Computed values

Q: What does r2SCAN meta-GGA give for Li$_2$Cu$_3$Zn intermetallic (space group R$\bar{3}$m, rhombohedral)?
A: The ΔE$_f$ is -0.1 eV per atom.

Task: estimate the r²SCAN+rVV10 result for a (101) slab of HfIn intermetallic (space group P4/mmm, tetragonal).
Answer: surface energy σ 1.6 J/m²

Task: estimate the r2SCAN meta-GGA result for SrGa$_2$O(BO$_3$)$_2$ (space group R$\bar{3}$c, rhombohedral).
Answer: magnetization M 0.0 μ_B/atom

Task: estimate the r²SCAN+rVV10 result for potassium hafnium selenide (K$_2$HfSe$_3$) (space group C2/m, monoclinic).
Answer: ρ$_{calc}$ 4.91 g cm⁻³, formation energy with respect to competing phases -56 meV atom⁻¹ and cohesive energy (E$_{coh}$) 4.34 eV per atom

Task: estimate the r²SCAN+rVV10 result for BiCuSb$_{14}$Te$_{24}$ (space group Cm, monoclinic).
Answer: magnetization M 0.0 μ_B/atom

Task: estimate the r2SCAN meta-GGA result for calcium manganese carbide (CaMnC) (space group P4$_2$/nnm, tetragonal).
Answer: ρ$_{calc}$ 3.39 g cm⁻³, formation energy with respect to competing phases 203 meV atom⁻¹, cohesive energy (E$_{coh}$) 4.26 eV per atom and DOS at the Fermi level 0.37 per eV per atom

Q: What does r2SCAN meta-GGA give for sodium copper antimonide (NaCu$_4$Sb$_2$) (space group R$\bar{3}$m, rhombohedral)?
A: The magnetization M is 0.0 μ_B/atom.

Q: What does r²SCAN+U give for BaCaV2O7 (space group Pnma)?
A: The magnetization M is 0.0 μ_B/atom.

Task: estimate the r²SCAN+rVV10 result for SrIn intermetallic (space group Fdd2, orthorhombic).
Answer: ΔE$_f$ -0.6 eV per atom

Q: What does r²SCAN+D4 give for TbBr (space group R-3m) (no spin)?
A: The ρ$_{calc}$ is 6.38 g cm⁻³ and the DOS at the Fermi level is 1.652 per eV per atom.

Q: What does HSE06 hybrid DFT give for zinc indium tin oxide (ZnIn$_2$SnO$_6$) (space group R3, rhombohedral)?
A: The computed minimum direct band gap is 3.02 eV.

Task: estimate the RPBE result for a (001) slab of Ce$_2$Ni$_5$Cu$_5$ intermetallic (space group Pmmm, orthorhombic).
Answer: RPBE-calculated hydrogen adsorption energy ΔE_H* -0.58 eV, RPBE-calculated sulfur adsorption energy ΔE_S* -2.68 eV and RPBE adsorption energy of H relative to that of S 2.09 eV

Q: What does r²SCAN+rVV10 give for a (100) slab of GeSe$_3$ (space group P2$_1$/m, monoclinic) (remark: about 0.5 eV more on a face of like energy; the crystal distorts in a learned potential)?
A: The E$_{vac}$ − E$_{CBM}$ (semilocal DFT) is 4.23 eV and the ionization energy (IE) calculated with a semilocal XC functional is 4.42 eV.

Task: estimate the the study of a defect (r²SCAN, against HSE06's band edges, with one trapped carrier's self-interaction removed) result for the point defect Na$_\text{i}$ in zinc molybdenum oxide (Zn$_3$Mo$_2$O$_9$) (space group P2$_1$/m, monoclinic).
Answer: ΔH$_f$ of the defect at E$_F$ = E$_{VBM}$ + E$_g$/2 in its most favorable growth limit 0.12 eV and ΔE$_f$ of the interstitial (E$_F$ at mid-gap, μ of the pure element) -2.33 eV

Task: estimate the HSE06 hybrid DFT result for indium zirconium selenide (In$_2$ZrSe$_3$) (space group P2$_1$/m, monoclinic).
Answer: computed minimum direct band gap 0.47 eV and computed electronic band gap E$_g$ with SOC included 0.35 eV

Task: estimate the r²SCAN+rVV10 result for the (001) surface of RbSbS3 (space group P21).
Answer: surface energy σ 0.3 J/m²